Computed values

intermediate state in Al-N bond cleavage by H3PO4(aq) in AlN modeled as the cluster Al(OH)2(H2O)-NH2, 3 further explicit waters, etchant at 1 mol/L, a path on which the metal first binds the new group; at this point: with the bond whole and a new group other than water on the metal by B3LYP-D4/C-PCM => Al-N distance (bond to the leaving group) 2.020 Å
monoclinic HfO2(-111), initially bare, with 6.9 HBr per nm² added, recoil ejection of HBr from the surface, kick along the outward normal to the group HBr as a whole, which has no covalent bonds to the surface and whose Br is outermost, 1.31 nm² cell at 0 K by PBEsol on r²SCAN geometries (remark: not checked against measurements) => frozen-atom removal energy (to take neutral HBr far away with every atom frozen) 0.43 eV
fully strained Al0.25Ga0.75N on (0001) GaN, N atom (bonded to 4 Ga at 1.86 to 2.01 Å; 3.2 Å from the defect's centre; 4.2 Å into the GaN from the interface at the Ga face (0001) of GaN) at an N vacancy (charge +3; 4.2 Å into the GaN from the interface at the Ga face (0001) of GaN) in a stack by r²SCAN ΔSCF on HSE06 geometries (remark: atoms' shifts narrowly missed their lab check; one small model of the interface; the alloy is an ordered stand-in) => core-level N 1s binding-energy shift (relative to the same atom without the defect) 1.22 eV
interstitial C near the interface of SiO2 on 4H-SiC(11-20), 0.7 Å into the amorphous SiO2 from interface 2, bonded to 1 C + 1 O at charge +2, bonded to 1 O + 2 Si at charge -2 by r²SCAN (remark: one site in one model; includes a wider rearrangement of the stack; the same calculation in HSE06 missed its lab check) => transition level above valence band of 4H-SiC (+2/0) 0.64 eV
ZB GaAs, As-site vacancy next to a Si-for-Ga substitution (V_As–Si_Ga), in its lowest form at each charge by HSE06 (remark: the pair may not be bound) => lowest principal value of the elastic dipole (positive if it expands the crystal) (charge +2, Fermi level at the valence band top) 1.8 eV, middle principal value of the elastic dipole (positive if it expands the crystal) (charge +2, Fermi level at the valence band top) 1.8 eV, highest principal value of the elastic dipole (positive if it expands the crystal) (charge +2, Fermi level at the valence band top) 3.0 eV
amorphous In-Ga mixed oxide with a molar In-to-Ga ratio of 1:5, Ga atom (bonded to 4 O; 2.82 Å from the defect) at interstitial H (charge -1; as a hydroxyl; nearest metals Ga at 2.5 Å, Ga at 2.6 Å, Ga at 2.8 Å, Ga at 3.0 Å and Ga at 3.2 Å) by HSE06 on r²SCAN geometries (remark: such values missed their lab check; a learned potential made the glass; metals trap two of the electrons, and in HSE06 such forms are almost never as stable as charge +1; includes a lasting rearrangement of the glass) => quadrupole coupling C_Q of ⁷¹Ga 12.5 MHz
hydroxylated α-Al2O3(0001) surface with 15.3 bridging OH groups per nm², band of the C-C stretch of CH bonded to two C and Hf (mixed with the bend of CH bonded to two C and Hf; C-C stretch of CH3 bonded to C; the highest in wavenumber of 4 such; one mode per cell) at the reacting site after the step O-H* + Hf(MeCp)2Me(OMe) → O-Hf(MeCp)2(OMe)* + CH4, 1.4 nm² cell by PBEsol (remark: not checked against measurements; the product may have lower forms; rough, from few k-points) => infrared intensity (per cell, summed over both in-plane directions) 15 km/mol
m-HfO2(010) sandwiched by Pt(111) electrodes, added O atom (bonded to 1 Pt at 2.00 Å and 2 Hf at 2.06 to 2.07 Å; 1.9 Å into the monoclinic HfO2(010) from the electrode's outer plane) at interstitial O (1.9 Å into the monoclinic HfO2(010) from the electrode's outer plane) in a stack by r²SCAN (remark: one small model of the interface) => Bader charge of O (ground state) -1.17 e, gain of electrons on the atom with a core hole (in the bands within about 1 eV of the Fermi level) -0.03
polar orthorhombic (Pca21) HfO2 with Gd on 6.25% of the cation sites and compensating vacancies on 1.56% of the O sites, (111) film at -2% biaxial strain, one quasi-random Hf30Gd2O63 cell, uniform polarization reversal through the tetragonal structure by LDA (remark: not checked against measurements) => switching barrier 54.3 meV per formula unit, energy of the reversed state relative to the start, with the dopants left in place 25.6 meV per formula unit, spontaneous polarization (half the charge switched along c) 54.1 μC/cm²
Ta-for-Ti substitution at the (131) twin boundary of C54-TiSi2, 2.74 solute atoms per nm², with a the shortest axis and c the longest by r²SCAN (remark: the solute's site lies off the boundary plane) => shortest Ta-Si distance 2.58 Å, shortest Ta-Ti distance 3.15 Å, Bader charge of the Ta solute 0.90 e, expansion normal to the boundary, relative to the clean one 0.03 Å
beta-Ga2O3, Ga-site vacancy next to a N-for-O substitution (V_Ga–N_O), on the Ga site with 4 O neighbours at a mean 1.84 Å and the O site with 3 Ga neighbours at a mean 1.87 Å, net spin 1 μB at charge -1 and 0 μB at charge -2, in a metastable form at charge -2 by DD-r²SCAN (remark: one charge is never the lowest (negative U); such values missed their lab check) => vertical photoionization energy (electron release from charge -2) 2.76 eV
hexagonal La2O3, Fe-for-La substitution (Fe_La), net spin 7 μB at charge +2 and 6 μB at charge +1 by r²SCAN (remark: the spin is unsure; one vibration describes it poorly; such values missed their lab check) => effective phonon energy (charge +2, along the +2/+1 configuration coordinate) 15 meV, Huang Rhys factor (charge +1, from the geometry of charge +2) 36, effective phonon energy (charge +1, along the +2/+1 configuration coordinate) 18 meV, emission width at 0 K (electron capture at charge +2) 0.35 eV
free-standing Hf0.5Zr0.5O2 slab (parent phase: tetragonal P42/nmc, orientation: (112), cation layers: 8), indexed on a 3.6 × 3.6 × 5.2 Å cell, Hf and Zr in alternate planes, with 1 HCl taken up on each face per 37 Å² cell by PBEsol on r²SCAN+rVV10 geometries (remark: not checked against measurements) => energy of the crystal that it was cut from relative to the bulk monoclinic (P21/c) phase 106.6 meV per cation
(100)-oriented Si0.5Ge0.5 (2×1 reconstruction, starting termination of one H per dimer atom, subsequent HF uptake of 4.9 nm⁻²), recoil ejection of H from the surface, kick along the outward normal to the H atom, which has 1 H-Ge bond to the surface and lies 0.91 Å below the highest atom, 1.22 nm² cell at 0 K, one trajectory after a recoil of 3.967 eV by r²SCAN molecular dynamics => force pulling the H back (at 2 fs) 2.11 eV/Å, force pulling the H back (at 4.31 fs) 2.54 eV/Å, force pulling the H back (at 7.27 fs) 1.49 eV/Å, force pulling the H back (at 11.77 fs) 0.66 eV/Å, force pulling the H back (at 17.25 fs) 0.26 eV/Å
amorphous SiO2 with 4.1 OH groups/nm², Al atom (in AlBr; bonded to Br, and to 3 O of the surface) of the adsorbed product of the step O-H* + O-AlBr2* → (O)2AlBr* + HBr (earlier: AlBr3 monomer binds at O-H and loses Br as HBr), coverage 0.69 per nm² by HSE06 ΔSCF on r²SCAN+rVV10 geometries (remark: its lab check passed, but had no case like this; one small patch, and a learned potential made the glass; the surface is metastable, as it has a lower form; its calibration, in a metal, may not carry over; the product may have lower forms) => core-level Al 2p3/2 binding energy (from the vacuum level of the adsorbate-free surface, calibrated to one measured line) 80.89 eV
amorphous Ga-Zn oxide (Ga:Zn = 1:5), O atom (bonded to 1 Ga and 3 Zn; 3.01 Å from the defect) at an O vacancy holding one H (charge +1; as H on metal; the missing O was bonded to 1 Ga and 3 Zn; nearest metals Ga at 1.8 Å, Zn at 2.0 Å, Zn at 2.5 Å, Zn at 2.7 Å and Ga at 3.2 Å) by r²SCAN (remark: not checked against measurements; a learned potential made the glass; without the cell's charged background, about 0.2 eV higher per unit of positive charge; with the core hole its sign may differ) => initial-state O 1s binding-energy shift (relative to its element's mean in the defect-free film) 0.40 eV, initial-state O 1s binding-energy shift (relative to the same atom without the defect) 0.10 eV
WSi2 in I4/mmm, #139, V_Si–S complex, S next to 5 W and 9 Si, including the vacancy's formation, S taken from S2 gas, removed Si referred to the pure element by r²SCAN+rVV10 on rescaled r²SCAN geometries (remark: not checked against measurements; vacancy energies converge slowly with the cell's size in this crystal) => solution energy (without zero-point energy) 1.31 eV, solution energy (with zero-point energy from r2SCAN) 1.34 eV
amorphous In-Zn mixed oxide with a molar In-to-Zn ratio of 2:1, O atom (bonded to 4 In; 3.99 Å from the defect) at interstitial H (charge -1; as H on metal; nearest metals In at 1.8 Å, In at 1.9 Å, Zn at 2.6 Å, In at 3.2 Å and Zn at 3.5 Å) by r²SCAN (remark: such values missed their lab check; a learned potential made the glass; usually not the lowest form at this charge) => quadrupole coupling C_Q of ¹⁷O -1.31 MHz, field-gradient asymmetry η 0.73
the reaction Ni(CO)4* → Ni(CO)3* + CO* on Al/Ni-terminated NiAl(110) precovered with 4.3 C2H5 per nm², 0.94 nm² cell by harmonic transition-state theory on rev-vdW-DF2 (remark: this method missed its lab check on clean surfaces' barriers; the layer rearranges into a higher form than its reference, and a lower one may exist; any barrier to entering the layer is left out; may be too fast, as any rise to the separated fragments isn't counted) => log10 of the reaction probability per collision from the gas (300 °C, if the layer doesn't block it) 0.0
SiI3* → SiI2* + I* on δ-Ni2Si(100) (b < a < c), Ni-terminated, 13.4 Si nm⁻² precoverage, 1.05 nm² cell by optB88-vdW//rev-vdW-DF2 (remark: the same calculation in rev-vdW-DF2 missed its lab check on clean surfaces' barriers; the surface itself rearranges) => activation barrier from the adsorbed reactant 0.50 eV, reverse activation barrier from the separately adsorbed products 0.94 eV
Sc in P6_3/mmc, #194, (10-10) face, 17.3 Å slab, relaxed in the 1×1 cell, cut between atomic planes 1.92 Å apart, for the Sc atom 1.00 Å below the outermost atom by r²SCAN (remark: a lower, probably false magnetic state was set aside) => outward displacement from the bulk site -0.13 Å, lateral displacement from the bulk site 0.00 Å, shortest Sc-Sc distance 3.122 Å
H-containing Si vacancy near the interface of HfO2 on (001) Si, 3.1 Å into the Si from interface 1, the upper (001) face of Si against HfO2 by HISS (remark: one site in one model; the passivant doesn't stay bonded at the defect; includes a wider rearrangement of the stack; the defect moves or rebonds away from this site; its depth differs with its charge; the same calculation in HSE06 missed its lab check) => transition level above valence band of Si (+2/+1) 1.02 eV, transition level above valence band of Si (+2/0) 1.07 eV, transition level above valence band of Si (+1/-1) 1.10 eV
N on O's site near the interface of SiO2 on the polar faces of GaN, 2.3 Å into the amorphous SiO2 from interface 1, the Ga face, (0001), of GaN against SiO2, at a site bonded to 2 Si by HSE06 (remark: one site in one model) => net spin moment (charge state +1) 2 μB, length of the N atom's shortest bond, to Si (charge state +1) 1.793 Å, intrinsic atomic orbital (IAO) charge of the N atom (charge state +1) -0.34 e, largest Hirshfeld spin of one atom, on N (charge state +1) 1.55 μB
gaseous ZnMe(hmds), name: (bis(trimethylsilyl)amido)(methyl)zinc by G0W0@ωB97X-D3(BJ)//ωB97X-D3(BJ) (remark: not checked against measurements) => binding energy of occupied level 2 (counted from the highest, with levels of like energy grouped) 9.8 eV, binding energy of occupied level 3 (counted from the highest, with levels of like energy grouped) 10.7 eV, binding energy of occupied level 4 (counted from the highest, with levels of like energy grouped) 11.3 eV, binding energy of occupied level 5 (counted from the highest, with levels of like energy grouped) 11.6 eV, binding energy of occupied level 6 (counted from the highest, with levels of like energy grouped) 12.1 eV, binding energy of occupied level 7 (counted from the highest, with levels of like energy grouped) 13.4 eV
the gas-phase abstraction Rh(EtCp)(CO)2 + H → Rh(cyclo[C(CH2CH2)CHCHCHCH])(CO)2 + H2 by r²SCAN-D4//ωB97X-D3(BJ) (remark: the same calculation in ωB97M-V missed its lab check on transition metals' reaction enthalpies) => reaction enthalpy at 298 K -26.3 kJ/mol
(110) face of bare tantalum, ordered monolayer of the carboxylic acid C12H24O2 (R-COOH → RCOO* + ½ H2, R = undecyl), 4.35 molecules per nm², 1 per cell by rev-vdW-DF2 (remark: this kind of calculation missed its lab check; a carboxylate has bent over, and binds through its carbon too) => monolayer thickness (from the uncoated surface's top atom to the molecules', not counting H) 13.3 Å
oxygen vacancy with incorporated hydrogen near the interface between amorphous La2O3 and the amorphous SiO2 beneath it, 0.5 Å into the amorphous La2O3 from interface 1 by HSE06 (remark: one site in one model) => net spin moment (charge state +1) 0.00 μB, length of the H atom's shortest bond, to Si (charge state +1) 1.486 Å, intrinsic atomic orbital (IAO) charge of the H atom (charge state +1) -0.23 e
(111) face of bare platinum, ordered monolayer of the amine C8H19N (R-NH2 → RNH2*, R = octyl), 4.28 molecules per nm², 2 per cell by rev-vdW-DF2 => number of gauche bonds in the tails 0 per cell, mean number of bonds to the surface 1 per molecule, mean bond length from the molecule's N to the surface's Pt 2.16 Å
Ru(0001), with a quarter layer of O in hcp hollows (2×2), C atom (in C2H6In; bonded to 3 H and In; one of 2 alike) of the adsorbed product of the step InMe3 → InMe2* + Me*, coverage 0.99 per nm² by RPBE ΔSCF on r²SCAN+rVV10 geometries (remark: its lab check passed, but had no case like this; the product may have lower forms) => core-level C 1s binding energy (from the Fermi level, calibrated to one measured line) 284.41 eV
WC in P-6m2, #187, S in an interstitial position (S_i), most stable site, S takes a site of C and pushes that atom out, S next to 6 W and 9 C, host C displaced off the lattice sites, S taken from S2 gas by r²SCAN (remark: not checked against measurements) => solution energy (without zero-point energy) 5.35 eV, solution energy (with zero-point energy) 5.41 eV
a regular O atom near the interface of Al2O3 on cation-terminated In0.5Ga0.5As(001), 0.5 Å into the amorphous Al2O3 from interface 1, the upper cation-terminated (001) face of In0.5Ga0.5As against Al2O3, total charge +1, reaction: H in a bond of the channel → H on the interface's O by r²SCAN (remark: one path at one site in one model; the bonds that change differ from those named; not checked against measurements) => forward barrier 0.84 eV
oxygen vacancy with incorporated fluorine near the interface between amorphous ZrO2 and the amorphous Al2O3 beneath it, 5.2 Å into the amorphous Al2O3 from interface 1 by r²SCAN (remark: one site in one model; a nearby site is lower; a lower state of another sort isn't counted; not checked against measurements) => binding energy (positive if bound) relative to a free F atom (charge +1 before and after) 7.48 eV, binding energy (positive if bound) relative to a free F atom (Fermi level at mid-gap of amorphous ZrO2) 7.23 eV, binding energy (positive if bound) relative to a free F atom (Fermi level at the CBM of amorphous ZrO2) 5.23 eV